Simulation summary

Crystal	Case	Theory	Remark	Result
amorphous SiO2 with 4.1 F/nm²	ligand transfer F* + HCl → Cl* + HF, which hands Cl to a top Si atom (originally bonded to 3 O and 1 F), in-plane supercell area: 1.45 nm2	r²SCAN+rVV10	this method missed its lab check on barriers; one patch of a glass that a learned potential made	activation energy E_a, referenced to the adsorbed state 1.86 eV; TS energy relative to separated reactants 1.58 eV; reverse activation energy from the adsorbed products 1.34 eV; overall activation barrier including product desorption (maximum energy increase from any state to a subsequent one) 1.86 eV
clean Si(001)-(2×1) surface with rebonded SB step edges	reaction AsH2C(CH3)3(g) → AsHC(CH3)3* + H* (dissociative adsorption) at the two atoms of the upper terrace's last dimer (bare Si and bare Si), 4.73 nm² simulation cell	rev-vdW-DF2//r²SCAN+rVV10	r2SCAN+rVV10 missed its lab check on barriers; a bare dimer is flat rather than buckled in some state; other bonds change too; the steps were kept buckled, though a level form with spins is lower in some methods	E_a (relative to the adsorbed state) 0.75 eV
H-covered Si(001)-2×1	reaction H* + H* → H2(g) (recombinative desorption) at the two atoms of one dimer (Ge-H and Ge-H), 2.36 nm² cell	HSE06-D3(BJ)//r²SCAN+rVV10	r2SCAN+rVV10 missed its lab check on barriers	activation energy E_a 2.30 eV; reverse activation energy from the adsorbed products 0.86 eV
amorphous HfO2 with 6.7 OH per nm²	reaction CF3C2H4SH → C3H4F3S* + H* (by S-H scission), 1.19 nm² cell	ωB97M-V//r²SCAN+rVV10	r2SCAN+rVV10 missed its lab check on barriers; one patch of a glass that a learned potential made	activation energy E_a referenced to the adsorbed state 0.26 eV; TS energy relative to separated reactants -0.91 eV